DFT results

monoclinic bismuth selenoiodide in C2/m, no. 12
functional: rev-vdW-DF2
theoretical energy band gap: 1.10 eV
measured: BiSeI (Pnma): optical gap = 1.28 eV (optical absorption)

GaO in Immm, +1.5% biaxial strain in the (001) plane
functional: DD-PBE0
theoretical energy band gap: 3.19 eV

tetragonal sodium lithium sulfide (NaLiS) in P4₂/mmc, no. 131
functional: RS-DDH
theoretical energy band gap: 4.95 eV

monoclinic Sr₄GeTeI₂ in P2/m, no. 10
functional: HSE06
theoretical energy band gap: 0.72 eV